DFT results

Formula & Space group & System & Method & Remark & Result \\
\hline
an isolated pair of neutral Li and S atoms & - & lowest electronic state found, relative to the separate atoms & scalar-relativistic PBE0 & not checked against measurements & interaction energy (1.2 Å apart) 7.028 eV; interaction energy (1.3 Å apart) 3.864 eV; interaction energy (1.4 Å apart) 1.601 eV; interaction energy (1.5 Å apart) 0.028 eV; interaction energy (1.6 Å apart) -1.034 eV \\
diamond-cubic Ge & - & substitutional Mo impurity, 1×10^20 uncharged defects per cm³, each with 2 unpaired electrons & PBEsol (partly with r²SCAN force constants) + T-matrix and Boltzmann transport & the same calculation in r2SCAN missed its lab check; leaves out scattering by the defect's spin or reorientation; from a small supercell, whose images affect the defect strongly; the host's gap nearly or wholly closes in this functional & mean phonon-defect scattering rate from the mass change alone (0.5 THz) 0.0015 ns⁻¹; mean phonon-defect scattering rate from the mass change alone (1 THz) 0.030 ns⁻¹; mean phonon-defect scattering rate from the mass change alone (1.5 THz) 0.33 ns⁻¹; mean phonon-defect scattering rate from the mass change alone (2 THz) 2.7 ns⁻¹; mean phonon-defect scattering rate from the mass change alone (3 THz) 2.6 ns⁻¹; mean phonon-defect scattering rate from the mass change alone (4 THz) 0.82 ns⁻¹ \\
dissociation of adsorbed cyclo[CH2CH2CH2CH2CH2] into cyclo[CH2CH2CH2CH2CH]* and H* on Ni(111) & - & - & harmonic transition-state theory on RPBE//rev-vdW-DF2 & the reactant is unbound in this method, so this means little & log10 of the forward rate constant in s⁻¹ (200 °C) 2.5; log10 of the forward rate constant in s⁻¹ (300 °C) 4.2; log10 of the forward rate constant in s⁻¹ (400 °C) 5.4 \\
Mg+Hf co-substituted rocksalt AlN (cation-site fractions: 8.33% Mg, 8.33% Hf) & - & relaxed lattice parameters and positions (zero stress), one Al40Mg4Hf4N48 SQS, no configurational averaging & r²SCAN+rVV10 & - & mean Bader charge of Al 2.54 e; mean Bader charge of Hf 2.40 e; mean Bader charge of Mg 1.71 e; mean Bader charge of N -2.46 e \\
gaseous RhH3⁺ & - & doublet, rearranged, cation of: rhodium trihydride & ωB97X-D3(BJ) & - & Hirshfeld charge on the Rh atom 0.78 e; least positive Hirshfeld charge on one H atom 0.04 e; most positive Hirshfeld charge on one H atom 0.09 e; Hirshfeld spin population on the Rh atom 0.99; lowest Hirshfeld spin population on one H atom -0.02; highest Hirshfeld spin population on one H atom 0.01 \\
clean (111) facet of Pt & - & reaction Hf(MeCp)2Me2 → Hf(MeCp)2Me* + Me* (Hf(MeCp)2Me2 = dimethylbis(methylcyclopentadienyl)hafnium), 1.07 nm² surface unit cell & RPBE//r²SCAN+rVV10 & r2SCAN+rVV10 missed its lab check on barriers; a lower, reacted state exists; its electronic state is in doubt & activation barrier (from the adsorbed state) 0.61 eV \\
Sc-doped, O-deficient Pca2_1 Hf0.5Zr0.5O2 with Sc on 6.25% of cation sites and O vacancies on 1.56% (charge-compensating) plus 1.56% (uncompensated) of the O sites & - & unstressed, one Hf15Zr15Sc2O62 SQS, +P to −P along the lowest unconstrained path located, 32 f.u. switched & r²SCAN+rVV10 & - & volume per cation site (at the transition state) 33.38 Å³; theoretical band gap (at the transition state) 1.53 eV \\
Ni-substituted W(110) with 25% Ni in the first atomic layer & - & - & r²SCAN+rVV10 & the added element's arrangement is assumed & work function 4.77 eV \\
bare Mo(110) & - & reaction Si(nBu)(OH)3 → C4H11O3Si* + H* (by O-H scission; Si(nBu)(OH)3 = butyltrihydroxysilane), 1.12 nm² cell & r²SCAN+rVV10 & - & Bader charge of the reacting Mo atom at the transition state 0.06 e; Bader charge of the reacting O atom at the transition state -1.46 e; Bader charge of the reacting H atom at the transition state 0.27 e \\
amorphous mixed oxide of indium, gallium and zinc in the atomic proportions 3:1:2 & - & O atom (bonded to 4 In at 2.17 to 2.34 Å), defect-free, melt-quenched sample 4 & LAK on r²SCAN geometries & such values missed their lab check; a learned potential made the glass & quadrupole coupling C_Q of ¹⁷O 2.08 MHz \\
pre-abstraction complex for RhCl(CO)2 + SiCl3 → Rh(CO)2 + SiCl4 (gas phase) & - & S = 1/2 & PW6B95-D3(BJ)//ωB97X-D3(BJ) & not checked against measurements & enthalpy at 298 K relative to the separated reactants -170.5 kJ/mol \\
substrate-free Hf0.5Zr0.5O2 film 8 cation layers thick, cut parallel to the (001) plane of the non-polar Pbcn crystal & - & orientation given in the axes of a 5.0 × 5.7 × 5.2 Å cell, Hf planes alternating with Zr planes, both faces clean & HSE06 on r²SCAN+rVV10 geometries & this method missed its lab check; the k-mesh can miss a band edge & ionisation energy (from the bulk band edge, mean of both faces) 8.23 eV \\
Si0.5Ge0.5(100)-(2×1), with one H on each dimer atom & - & etch step (*Ge)(*GeH)(*Si)SiF + HF(g) → (*Ge)(*GeH)SiF2 + *SiH (HF breaking the Si-Si back bond), at the Si that starts bonded to F at 1.61, Si at 2.36, Ge at 2.40 and Ge at 2.46 Å, whose 2.36 Å bond breaks, 1.22 nm² cell & r²SCAN+rVV10 & this method missed its lab check on barriers; one random arrangement of the alloy & activation barrier (from the adsorbed state) 1.55 eV; transition-state energy (relative to the separated reactants) 1.16 eV; reverse barrier 2.14 eV \\
Ce-doped Pca21 ZrO2, 12.5% of cation sites, with (010)-layered dopants occupying adjacent cation planes in sequence & - & Zr28Ce4O64 periodic cell, no epitaxial constraint, relaxed lattice & r²SCAN & - & mean static permittivity (at fixed strain) 29.7; static permittivity along the long axis a (at fixed strain) 23.7; static permittivity along b (at fixed strain) 30.5; static permittivity along the polar axis c (at fixed strain) 34.8 \\
monoclinic (P21/c) HfO2 with Ti on 12.5% of the cation sites & - & clamped to the polar phase's (111) plane at +2% biaxial strain, in its own lowest orientation, one quasi-random Hf28Ti4O64 cell & r²SCAN+rVV10 & not checked against measurements & shortest edge of the pseudocubic cell 4.898 Å; middle edge of the pseudocubic cell 5.075 Å; longest edge of the pseudocubic cell 5.262 Å \\
Ge_Co defect 2.1 Å beneath the Al/Co-terminated (110) surface of CoAl & - & - & rev-vdW-DF2 & this method missed its lab check on pure metals; metastable, as a structure with a displaced host atom lies over 1 eV lower & substitution energy (Ge taken from solid Ge, Co returned to ferromagnetic solid Co) 1.66 eV; segregation energy (from the like site 4.1 Å deep, negative if this site is favored) -1.04 eV \\
an adlayer of SiCl on Si/Ti-terminated C54-TiSi2(131) (axes a < b < c) & - & 1.11 nm² cell & RPBE//rev-vdW-DF2 & not checked against measurements & mean formation energy per adsorbate (3.6 per nm², against SiH4(g), HCl(g) and H2(g)) -1.15 eV; mean formation energy per adsorbate (5.4 per nm², against SiH4(g), HCl(g) and H2(g)) -1.00 eV; mean formation energy per adsorbate (7.2 per nm², against SiH4(g), HCl(g) and H2(g)) -0.85 eV; mean formation energy per adsorbate (9.0 per nm², against SiH4(g), HCl(g) and H2(g)) -0.66 eV; mean formation energy per adsorbate (10.0 per nm², against SiH4(g), HCl(g) and H2(g)) -0.50 eV \\
InGaZnO4 (indium gallium zinc oxide) & P2/m & vanadium dopant on a Ga site, cation-ordered structure, total magnetic moment 1 μB for q = +1 and 2 μB for q = 0 & HSE & the carrier changes its orbital on the way; from an extrapolated curve; such barriers missed their lab check, and real ones can be far lower & classical capture barrier from the configuration-coordinate curves (hole capture at charge 0) 0.30 eV \\
peroxide state of self-trapped holes (charge +2) in amorphous In-Ga oxide with cation ratio In:Ga = 1:5 & - & localized within a few Å of an O site at the valence band maximum, originally coordinated by three Ga at 1.84, 1.89 and 1.95 Å & HISS & a learned potential made the glass; not checked against measurements, and a related check on crystals missed; a single hole may be bound too weakly; one site in one model & effective correlation energy U -1.13 eV \\
N2 adspecies on the Si-terminated (011) surface of PtSi (cell axes b < a < c) & - & - & rev-vdW-DF2 & this method missed its lab check on binding energies & harmonic free energy of adsorption at 10 Pa (200 °C) 0.76 eV; harmonic free energy of adsorption at 10 Pa (300 °C) 0.93 eV; harmonic free energy of adsorption at 10 Pa (400 °C) 1.10 eV \\
amorphous Ga-Zn oxide (Ga:Zn = 2:1) & - & O vacancy (charge +1; the missing O was bonded to 2 Ga and 1 Zn; nearest metals Zn at 1.9 Å, Ga at 2.1 Å, Ga at 2.3 Å, Ga at 3.5 Å and Zn at 3.8 Å) & HSE06 on r²SCAN geometries & not checked against measurements; a learned potential made the glass; this form is never the stable one in HSE06 & standard deviation of the whole ESR pattern from In, Ga and H hyperfine splittings 62.3 mT; standard deviation of the whole ESR pattern from In, Ga and H hyperfine splittings (without the nucleus that adds most) 2.4 mT; participation ratio of the spin (as a share of a cell of about 170 atoms) 0.036 \\
the first transition state in the aqueous cleavage of the Nb-N bond of NbO(OH)2-NHNbO(OH)2 (a cluster model of the oxidised surface of a nitride of Nb) by HF with H3O⁺ & - & 3 further explicit waters, etchant at 1 mol/L, its parts already together, a path on which the metal first binds the new group; at this point: Nb-F forms and H transfer & ωB97M-V/SMD//B3LYP-D4 & - & Nb-N Wiberg bond order (bond to the leaving group) 0.50; intrinsic atomic orbital charge on the central Nb 1.81 e; intrinsic atomic orbital charge on the leaving N -0.95 e; Nb-F Wiberg bond order (forming bond) 0.07 \\
reaction [Co(H2O)6]²⁺(aq) + Cl⁻(aq) ⇌ [CoCl(H2O)5]⁺(aq) + H2O & - & - & r²SCAN-D4/SMD//B3LYP-D4 with no outer waters & the same calculation in ωB97M-V/SMD missed its lab check; the method's mean absolute error on like measurements is 8.8 log units & log10 of the binding constant at 25 °C 8.2 \\
an extra Na atom in hydrogenated amorphous silicon carbonitride (SiCN:H) with 39% H & - & mean over cells' lowest sites & r²SCAN & not checked against measurements; the glass is a bond-switching model; charge or spin leaves the guest in some cells & transition level above valence band (+1/0) 2.85 eV \\